First-principles data

PBEsol run on Cr3Rh4 (space group I4/mmm), -1.5% biaxial strain in the (001) plane finished: atomic volume = 12.4 Å^3/atom
r²SCAN run on orthorhombic CrAl₂ (space group No. 62), spin-unpolarized finished: atomic volume = 13.5 Å^3/atom
SevenNet-l3i5 (machine-learned potential) run on orthorhombic Cu₄Mg₂SiGeS₈ (space group No. 38) finished: atomic volume = 19.3 Å^3/atom
SevenNet-0 (machine-learned potential) run on Mg4Zr4Pd7Pt (space group Cm) finished: atomic volume = 18.4 Å^3/atom